Computed values

Crystal, Symmetry, Theory, Remark, Result
Sr2NiRuO6, I4/m, DFT-r2SCAN, the magnetic order is undecided, largest atom-resolved magnetic moment 1.55 μB; magnetic polarization J 0.39 T; unsigned degree of spin polarisation at EF 100 %; ferromagnetic stabilization energy relative to the lowest competing magnetic order 7.9 meV per magnetic atom
FeCrO3(PO4), P21, r2SCAN+U, -, formation energy -1.92 eV atom⁻¹